HSE06 gives Ta5W4 (space group I4/mmm) a density of states within about 0.2 eV of the Fermi level of 0.662 states/eV per atom.

HSE06 predicts that ordered Ba2Zn0.75Hg0.25As0.5P1.5 (space group P1) (remark: doubtful: it includes the strain energy of another functional's geometry) has an energy of mixing from Ba4Hg2AsP3 and Ba4Zn2AsP3 in the P1 structure of 2.979 meV/atom.

SOGGA11 gives oxygen incorporated on the carbon sublattice in 211 MAX phase Nb2AlC (1/8 substitution) (remark: doubtful: it includes the strain energy of another functional's geometry) a substitution energy of -0.19 eV.

r²SCAN+rVV10 predicts that mercury incorporated on the indium sublattice (site 1 of 4) in In4GaAl2N7 (space group Cm) (1/8 substitution) (remark: doubtful) has a net spin moment of the cell of 0.333 μB and a largest spin moment on one atom of 0.103 μB.

vdW-DF gives a free-standing 2D crystal of Zr3VSe8 (space group R-3m) (thickness of 2 layers) a density of states within about 0.2 eV of the Fermi level of 0.469 states/eV per atom, a spin polarisation near the Fermi level of 86.06 % and a largest spin moment on one atom of 1.488 μB.

r2SCAN predicts that Hf15Te10Br2 (space group Cm) (dopants on mutually distant sites) (remark: doubtful) has an interaction energy of the pair (negative for attraction) of -0.021 eV.

r2SCAN predicts that a neutral Pd vacancy (site 1 of 4) in MoPd9Ag2 (space group P4/mmm) (24-atom cell) has a density of states within about 0.4 eV of the Fermi level of 0.900 states/eV per atom.

HSE06 gives Pd8NiPt3 (space group P1) a calculated band gap of 0.00 eV.

r2SCAN gives neutral antisite indium on the titanium sublattice in Ti3Rh2In3 (space group P-62m) (24-atom supercell) a density of states within about 0.4 eV of the Fermi level of 0.577 states/eV per atom.

HSE06 predicts that ordered IrIn0.5Ga0.5(1 1 0) surface (space group P4/mmm) (t_film = 12.6 Å) has a density of states within about 0.2 eV of the Fermi level of 0.402 states/eV per atom.

PBEsol predicts that Fe5Pt2PdNi2 (space group P4/mmm) has a volume of 12.4 Å³/atom.

BLYP predicts that NiSi2 (space group Fm-3m) has a density of states within about 0.4 eV of the Fermi level of 0.281 states/eV per atom.

PBEsol gives Y2ScNiCu2Al3 (space group Amm2) a density of states within about 0.4 eV of the Fermi level of 0.738 states/eV per atom.

HISS gives ordered GaP0.5As0.25Sb0.25 (space group Pm) a calculated widest gap near the Fermi level of 1.030 eV and a calculated gap between filled and empty levels of 1.030 eV.

PBEsol predicts that Y5NiAu4(1 0 1) surface (space group P4/mmm) (t_film = 10.3 Å) has a density of states within about 0.2 eV of the Fermi level of 0.740 states/eV per atom.

HSE12 gives a (110)-cut slab of ordered W0.5Mo0.5Ge2 (≈9 Å thick, Mo → Ti substitution at the outermost Mo sites) a calculated band gap of 0.00 eV.

r2SCAN gives the (010) surface of TiNi5 (space group Cmmm) (10.5 Å film) a work function of 4.56 eV.

vdW-DF2 predicts that the neutral gold vacancy in AuCu3 (space group Pmmm) (32-atom supercell) has a density of states within about 0.4 eV of the Fermi level of 0.291 states/eV per atom.

HLE16 predicts that GeS2 (space group Fdd2) has a calculated widest gap near the Fermi level of 2.772 eV and a calculated gap between filled and empty levels of 2.772 eV. Measurements on GeS2 (amorphous) find an optical gap of 3.15 eV.

r2SCAN gives niobium incorporated on the indium sublattice in Ti2InN (space group P6_3/mmc) (1/8 substitution) a substitution energy of 0.72 eV.

HSE06+D3(BJ) gives Te2Br (space group Pnma) a calculated widest gap near the Fermi level of 0.668 eV and a calculated gap between filled and empty levels of 0.668 eV. When Te2Br (phase not stated) is measured, the optical gap is 0.6 eV (powder, diffuse reflectance).

PET-MAD-S 1.6 (machine-learned potential) gives ordered Ba0.5Sr1.5SH2 (space group Cm) a transverse speed of sound in a polycrystal of 3.047 km/s and an elastic Debye temperature of 356.6 K.

HSE06 gives a (110)-cut slab of MgSc2Ir (~9 Å thick, indexed on the ordered crystal's axes, outermost Ir replaced by Ru) a calculated band gap of 0.00 eV.

LDA gives a free-standing 2D crystal of CuI (space group P-3m1) (thickness of 2 layers) a calculated band gap of 1.67 eV. In the lab, bulk CuI (F-43m) shows a band gap of 3.1 eV (approximate value).

r2SCAN predicts that Cs2Ni3Te4(1 1 0) surface (space group Fmmm) (t_film = 8.5 Å) has a mean distance to the nearest neighbour of 2.742 Å, a distance between the film's outermost nuclei of 7.412 Å and a shortest distance between two atoms of 2.310 Å.

r2SCAN predicts that Pb substituting for In in Sc3Pd2In3 (space group P-62m) (1 in 9) has a substitution energy of 0.25 eV.

r2SCAN predicts that the (010) surface of SrPd2Al (space group Pmmn) (13.7 Å film) (remark: doubtful) has a density of states within about 0.2 eV of the Fermi level of 0.358 states/eV per atom.

optB88-vdW gives germanium incorporated on the aluminum sublattice in B2 CoAl (space group Pm-3m) (1/16 substitution) (remark: doubtful: it includes the strain energy of another functional's geometry) a substitution energy of 1.53 eV.

LDA predicts that InAlBP3(1 0 0) surface (space group Pmn2_1) (t_film = 11.1 Å) has an ionization energy of 5.35 eV.

r2SCAN predicts that indium incorporated on the aluminum sublattice (5-fold site) in Ti2CoCu3Al2 (space group Pm) (with 25% indium) has a density of states within about 0.4 eV of the Fermi level of 0.649 states/eV per atom.

HSE06+D3(BJ) gives a neutral native tellurium interstitial in V2Pt3Se5Te5 (space group P1) (30-atom supercell) a density of states within about 0.4 eV of the Fermi level of 0.163 states/eV per atom, a spin polarisation near the Fermi level of 1.38 %, a net spin moment of the cell of 4.92 μB and a largest spin moment on one atom of 1.590 μB.

HISS predicts that MoSi2-type Au2Al(1 0 0) surface (t_film = 6.7 Å) has a work function of 4.33 eV.